| Compound | Case | Functional | Remark | Result |
|---|---|---|---|---|
| vapor-phase MoF₄(NH₂) splitting into neutral MoF₄ and NH₂ fragments | - | B2GP-PLYP-D3(BJ)//ωB97X-D3(BJ) | not checked against measurements | bond dissociation energy at 0 K 3.05 eV |
| reaction Si(CH3)3(OC(CF3)(CHC(CF3)(O)))* → hfac* + Si(CH3)3* on Ir(111) | hfac: hexafluoroacetylacetonate | rev-vdW-DF2 | not checked against measurements | reaction energy (each species adsorbed separately) 0.01 eV |